Calculated properties

Q: What does SevenNet-l3i5 (machine-learned potential) give for Al$_3$As$_2$Sb (space group Imm2, orthorhombic) (+1% biaxial strain in the (001) plane)?
A: The strain energy E$_s$ is 1.284 meV/atom and the ⟨σ$_∥$⟩ (tension positive) is 0.786 GPa.

Q: What does SevenNet-l3i5 (machine-learned potential) give for β-ThNi$_2$P$_2$ (+1.5% biaxial strain in the (100) plane)?
A: The strain energy E$_s$ is 4.745 meV/atom and the ⟨σ$_∥$⟩ (tension positive) is 3.266 GPa.

Task: estimate the rigid-ion Morse (force field) result for α-LiAlO$_2$ (+0.5% uniaxial strain along [0001]).
Answer: strain energy E$_s$ 0.155 meV/atom and uniaxial stress (tension positive) 1.242 GPa

Task: estimate the PET-MAD-S 1.6 (machine-learned potential) result for hcp La (+2.4% uniaxial strain along [11-20], other dimensions held) (remark: doubtful: it relaxed to a cell whose proportions differ from the given one's by over 8%).
Answer: strain energy E$_s$ 4.317 meV/atom and uniaxial stress (tension positive) 1.494 GPa

Q: What does GFN1-xTB (tight binding) give for Co3NiSi8 (space group R-3m) (+0.5% uniaxial strain along [11-20])?
A: The strain energy E$_s$ is 0.130 meV/atom and the uniaxial stress (tension positive) is 0.566 GPa.

Task: estimate the PBE result for ferroelectric LiNbO$_3$ (space group R3c, rhombohedral) (-1.5% uniaxial strain along [11-20], other dimensions held).
Answer: strain energy E$_s$ 1.443 meV/atom and uniaxial stress (tension positive) -2.903 GPa

Q: What does SevenNet-0 (machine-learned potential) give for the Ru-Co-Cu compound RuCo$_2$Cu (space group C2/m, monoclinic) (+2.4% uniaxial strain along [010]) (remark: not the ground state)?
A: The strain energy E$_s$ is 2.440 meV/atom and the uniaxial stress (tension positive) is 2.668 GPa.

Task: estimate the MACE-MPA-0 (machine-learned potential) result for rock-salt AgCl (+1.6% biaxial strain in the (111) plane).
Answer: strain energy E$_s$ 1.091 meV/atom and ⟨σ$_∥$⟩ (tension positive) 0.500 GPa

Task: estimate the SevenNet-0 (machine-learned potential) result for manganese iron germanide (MnFe$_2$Ge) (space group R-3m, rhombohedral) (+1.5% biaxial strain in the (0001) plane).
Answer: strain energy E$_s$ 6.210 meV/atom and ⟨σ$_∥$⟩ (tension positive) 5.596 GPa

Task: estimate the PET-OMAD-S (machine-learned potential) result for a two-dimensional (2D) nanosheet of titanium tin selenide (TiSnSe$_4$) (+1.5% biaxial strain in its plane).
Answer: strain energy E$_s$ 3.698 meV/atom and mean normal membrane stress (tension positive) 0.979 N/m

Q: What does rigid-ion Morse (force field) give for TiGeSi2O8 (space group Immm) (-2% biaxial strain in the (100) plane)?
A: The strain energy E$_s$ is 11.13 meV/atom and the ⟨σ$_∥$⟩ (tension positive) is -10.23 GPa.

Task: estimate the LDA result for LiAuS (space group Fddd) (+2% biaxial strain in the (100) plane).
Answer: strain energy E$_s$ 2.549 meV/atom and ⟨σ$_∥$⟩ (tension positive) 1.162 GPa

Task: estimate the PET-OMat-S+D3(BJ) (machine-learned potential) result for Sn4Se5S3 (space group Cm) (-0.5% uniaxial strain along [100]).
Answer: strain energy E$_s$ 0.117 meV/atom and uniaxial stress (tension positive) -0.316 GPa

Task: estimate the SevenNet-0+D3(BJ) (machine-learned potential) result for a sheet of WS2 (-1% biaxial strain in its plane).
Answer: strain energy E$_s$ 3.216 meV/atom and mean normal membrane stress (tension positive) -1.827 N/m

Task: estimate the r2SCAN+D3(BJ) result for calcium boride (CaB$_6$) (space group Pm-3m, cubic) (-0.75% uniaxial strain along [001]).
Answer: strain energy E$_s$ 0.814 meV/atom and uniaxial stress (tension positive) -3.343 GPa

Q: What does PBEsol give for scandium gallium aluminum oxide (Sc$_2$GaAlO$_6$) (space group P-6m2, hexagonal) (-0.75% biaxial strain in the (10-10) plane)?
A: The strain energy E$_s$ is 1.308 meV/atom and the ⟨σ$_∥$⟩ (tension positive) is -2.380 GPa.

Task: estimate the LDA result for yttrium scandium aluminum nitride (Y$_2$ScAlN$_4$) (space group R-3m, rhombohedral) (+1% biaxial strain in the (10-10) plane).
Answer: strain energy E$_s$ 2.816 meV/atom and ⟨σ$_∥$⟩ (tension positive) 3.781 GPa

Task: estimate the PET-MAD-S 1.6 (machine-learned potential) result for Mg2Zn3O5 (space group R3m) (-0.75% biaxial strain in the (11-20) plane).
Answer: strain energy E$_s$ 0.974 meV/atom and ⟨σ$_∥$⟩ (tension positive) -1.727 GPa

Q: What does PBEsol give for Hg5Se4Te (space group I-4m2) (-2% uniaxial strain along [001])?
A: The strain energy E$_s$ is 0.768 meV/atom and the uniaxial stress (tension positive) is -0.393 GPa.

Q: What does PET-OMat-S (machine-learned potential) give for a two-dimensional crystal of GeBiSbTe4 (biaxial in-plane strain ε = +1%)?
A: The strain energy E$_s$ is 1.107 meV/atom and the mean normal membrane stress (tension positive) is 0.742 N/m.

Task: estimate the PBE result for a two-dimensional (2D) nanosheet of AsSbSeTe$_2$ (+6% biaxial strain in its plane).
Answer: strain energy E$_s$ 50.66 meV/atom and mean normal membrane stress (tension positive) 4.196 N/m

Task: estimate the MACE-MPA-0 (machine-learned potential) result for CoNiGeSi (space group Pm, monoclinic) (-0.8% uniaxial strain along [100]).
Answer: strain energy E$_s$ 0.434 meV/atom and uniaxial stress (tension positive) -1.417 GPa

Task: estimate the EAM (force field) result for the Ni-Cu compound NiCu$_4$ (space group C2/m, monoclinic) (-3% biaxial strain in the (001) plane).
Answer: strain energy E$_s$ 14.76 meV/atom and ⟨σ$_∥$⟩ (tension positive) -7.129 GPa

Task: estimate the PET-OMAD-S (machine-learned potential) result for MgCo2O4 (space group Pmmn) (-3.6% biaxial strain in the (100) plane, other dimensions held).
Answer: strain energy E$_s$ 33.45 meV/atom and ⟨σ$_∥$⟩ (tension positive) -17.04 GPa

Task: estimate the SevenNet-l3i5 (machine-learned potential) result for the Mg-Ag compound MgAg (space group R-3m, rhombohedral) (-4.5% biaxial strain in the (0001) plane, other dimensions held).
Answer: strain energy E$_s$ 32.95 meV/atom and ⟨σ$_∥$⟩ (tension positive) -7.081 GPa

Task: estimate the RPBE result for 3C-SiC (space group F-43m, cubic) (+2.4% uniaxial strain along [001]).
Answer: strain energy E$_s$ 6.062 meV/atom and uniaxial stress (tension positive) 7.851 GPa

Q: What does MACE-MPA-0 (machine-learned potential) give for calcite CaCO$_3$ (space group R-3c, rhombohedral) (+0.75% shear strain between [1-100] and [0001])?
A: The strain energy E$_s$ is 0.073 meV/atom and the shear stress is 0.242 GPa.

Task: estimate the SevenNet-l3i5 (machine-learned potential) result for Bi4AsO4I (space group C2/m) (+2.25% uniaxial strain along [100], other dimensions held).
Answer: strain energy E$_s$ 2.242 meV/atom and uniaxial stress (tension positive) 1.470 GPa

Task: estimate the PBEsol result for Rb2Pd3Se4 (space group Fddd) (+1% uniaxial strain along [010], other dimensions held).
Answer: strain energy E$_s$ 0.204 meV/atom and uniaxial stress (tension positive) 0.439 GPa

Task: estimate the PET-OMat-S (machine-learned potential) result for the Pt-Ni compound PtNi$_3$ (space group C2/m, monoclinic) (+1% uniaxial strain along [001], other dimensions held).
Answer: strain energy E$_s$ 1.209 meV/atom and uniaxial stress (tension positive) 3.198 GPa

Task: estimate the PET-MAD-S 1.6 (machine-learned potential) result for rosiaite-type PbSb$_2$O$_6$ (+1% biaxial strain in the (11-20) plane).
Answer: strain energy E$_s$ 1.481 meV/atom and ⟨σ$_∥$⟩ (tension positive) 1.568 GPa

Q: What does PBE give for HfTiSi$_2$O$_8$ (space group I-4m2, tetragonal) (+2.4% biaxial strain in the (001) plane) (remark: doubtful)?
A: The strain energy E$_s$ is 11.42 meV/atom.